Task: estimate the HSE06 result for the (100) surface of Ba2CdAsBi (Cmc21) (4.7 Å film).
Answer: calculated minimum direct energy gap 1.263 eV

Task: estimate the r2SCAN result for F_O (6-fold site) in monoclinic Na₂MgIrO₄ (sodium magnesium iridium oxide) (P2/m, no. 10) (1 in 16).
Answer: electronic density of states near the Fermi level (within about 0.4 eV) 0.291 states/eV per atom, electron spin polarization in an energy window around EF -58.44 %, total spin magnetic moment of the cell 2.994 μB and largest on-site spin moment 0.497 μB

Task: estimate the vdW-DF2 result for a (101̄0) slab of hexagonal Rb₂NaP (rubidium sodium phosphide) (P6₃/mmc, no. 194) (18.2 Å film).
Answer: vacuum work function 2.73 eV

Q: What does SG4 give for Al_Sn in NiAs-type SnCu (P6₃/mmc, no. 194) (1 in 16)?
A: The substitution energy is 0.24 eV.

Q: What does PBEsol give for triclinic Gd₃CuO₆ (gadolinium copper oxide) (P1̄, no. 2)?
A: The cell length a is 3.663 Å, the lattice constant b is 5.416 Å, the unit-cell parameter c is 6.764 Å, the density is 8.013 g/cm3, the average nearest-neighbor distance is 2.038 Å and the shortest interatomic contact is 1.831 Å.

Task: estimate the PBEsol result for monoclinic NaLa₂TlS₄ (sodium lanthanum thallium sulfide) (P2/m, no. 10).
Answer: average bond length from S to its 6 closest atoms 2.998 Å

Q: What does PBE0 give for v_As⁰ (4-fold site) in trigonal Al₃B₃P₄As₂ (P3m1, no. 156) (48-atom cell)?
A: The total spin magnetic moment of the cell is 1 μB and the largest on-site spin moment is 0.346 μB.

Task: estimate the HSE06 result for v_Co⁰ in tetragonal MgCoNi₂N (magnesium cobalt nickel nitride) (P4/mmm, no. 123) (30-atom cell).
Answer: electronic density of states near the Fermi level (within about 0.4 eV) 0.233 states/eV per atom, electron spin polarization in an energy window around EF -13.08 %, total spin magnetic moment of the cell 10.53 μB and largest on-site spin moment 1.795 μB

Q: What does HSE06 give for a (010) slab of orthorhombic Hf-Ti-In compound Hf₃Ti₂In (Cmmm, no. 65) (13.2 Å film)?
A: The calculated VBM–CBM gap is 0.00 eV.

Task: estimate the HSE06 result for orthorhombic Y-Pd-Ag compound Y₅Pd₂Ag (Fmmm, no. 69).
Answer: electronic density of states near the Fermi level (within about 0.4 eV) 0.843 states/eV per atom

Q: What does r2SCAN give for a freestanding sheet of TiSnSSe₃?
A: The electronic density of states near the Fermi level (within about 0.4 eV) is 0.203 states/eV per atom.

Task: estimate the r2SCAN result for Hf substituting for Sc in ScSi2 (C2/c) (1 in 16).
Answer: cell length a 5.216 Å, lattice constant b 5.218 Å, unit-cell parameter c 15.07 Å, ⟨d⟩ from the doped site to its 10 NNs 2.808 Å and relative change in mean atomic volume -0.432 %